1. Pd2 Pt1 Zn6 [C2/m, No. 12], (001) plane strained biaxially by -1.5%: PBEsol N(E) within ~0.2 eV of EF 0.261 states/eV per atom, strain energy Es 2.005 meV atom⁻¹, average in-plane stress (σxx + σyy)/2 (tensile > 0) -1.619 GPa
2. Ga1 N3 Sc1 Y1 [Imm2, No. 44], at p = 5 GPa: LAK volume 11.9 A^3/atom
3. Ba1 In1 Zn1 [P-6m2, No. 187]: r2SCAN formation energy -0.40 eV atom⁻¹
4. Cs1 Mg2 P1 Rb1 Sb1 [P-3m1, No. 164]: SOGGA me* 0.14 mₑ
5. Se3 Zr1 [P2₁/m, No. 11], (001) plane strained biaxially by +3%: LAK strong-absorption onset (α = 10 μm⁻¹) 2.094 eV, spectral reflectance at 589 nm 32.23 %, n(589 nm) 3.554, optical extinction coefficient at a wavelength of 589 nm 0.486, n(193 nm) 1.577, optical extinction coefficient at a wavelength of 193 nm 2.157
6. F6 Mg1 Mn1 [P312, No. 149]: PBEsol+SOC net magnetic moment μ 0.37 Bohr magnetons per atom
7. Ir8Ni [I4/mmm]: r2SCAN cell length a 8.090 Å, cell parameter along the c axis 3.816 Å, D_calc 21.23 g/cm3, average nearest-neighbor distance ⟨dNN⟩ 2.691 Å, shortest Ni nearest-neighbour distance 2.693 Å, longest Ni bond length in the first coordination shell 2.701 Å
8. Bi1 Ga1 O1 [R-3m, No. 166]: r²SCAN+rVV10 cell length a 3.320 Å, cell parameter along the c axis 34.16 Å, D_calc 9.004 g/cm3, average nearest-neighbor distance ⟨dNN⟩ 2.393 Å